DFT results

We ran r2SCAN meta-GGA on potassium silver vanadium oxide (KAg2VO4) (I-42m) and found that its calculated band-gap energy is 1.55 eV.